Simulation summary

Zn0.55In0.37Sn0.08O1.26 glass
functional: r2SCAN+rVV10
remark: a learned potential made the glass
harmonic heat capacity (100 K): 0.196 J/(g K)
harmonic heat capacity (150 K): 0.280 J/(g K)
harmonic heat capacity (200 K): 0.342 J/(g K)
harmonic heat capacity (250 K): 0.387 J/(g K)
harmonic heat capacity (300 K): 0.419 J/(g K)
harmonic heat capacity (400 K): 0.457 J/(g K)

amorphous Ti80Zr20 oxide
functional: r2SCAN+rVV10
remark: a learned potential made the glass
harmonic heat capacity (500 K): 0.743 J/(g K)
harmonic heat capacity (600 K): 0.771 J/(g K)

Al0.49P0.3B0.21O1.8 glass
functional: r2SCAN+rVV10
remark: a learned potential made the glass
harmonic heat capacity (100 K): 0.270 J/(g K)
harmonic heat capacity (150 K): 0.426 J/(g K)
harmonic heat capacity (200 K): 0.562 J/(g K)
harmonic heat capacity (250 K): 0.676 J/(g K)
harmonic heat capacity (300 K): 0.772 J/(g K)
harmonic heat capacity (400 K): 0.916 J/(g K)

amorphous ZrSiO4, N on O's site, mean over sites
functional: r2SCAN
remark: the same calculation in HSE06 failed its lab check; a learned potential made the glass
transition level above valence band (+1/0): 1.06 eV
transition level above valence band (0/-1): 1.41 eV
transition level above valence band (+1/-1): 1.24 eV

Mg0.39Al0.37Hf0.24O1.425 glass
functional: r2SCAN+rVV10
remark: a learned potential made the glass
density: 5.09 g/cm³

amorphous Si61Li25B14 oxide
functional: r2SCAN+rVV10
remark: a learned potential made the glass
Cahill-Pohl minimum thermal conductivity at 300 K: 1.1 W/(m K)
Cahill-Pohl minimum thermal conductivity at high temperature: 1.3 W/(m K)
longitudinal speed of sound: 5.59 km/s
transverse speed of sound: 3.41 km/s

Si0.54Ca0.27La0.19O1.635 glass
functional: r2SCAN+rVV10
remark: a learned potential made the glass
electronic dielectric constant: 2.90
static dielectric constant: 10.1

Zr0.44La0.22Al0.2Hf0.14O1.79 glass
functional: r2SCAN+rVV10
remark: a learned potential made the glass
harmonic heat capacity (500 K): 0.479 J/(g K)
harmonic heat capacity (600 K): 0.495 J/(g K)